Simulation summary

We ran rev-vdW-DF2 with HSE06 band edges on the W_La defect in hexagonal La2O3 (space group P-3m1) (chemical potentials referenced to the elemental phases) (remark: not checked against measurements) and found that its ΔHf (EF = E_VBM + Eg/2) is 4.43 eV and its lowest-formation-energy charge state at midgap is 3 e.